Co in the core of a Σ7 (0001) twist GB in hexagonal close-packed Ru, sitting substitutionally on Ru positions, solute excess counted as 2.26 solute atoms per nm² | DFT-r2SCAN (remark: the functionals differ on the solute's moment) | μ(Co solute): 1.80 μB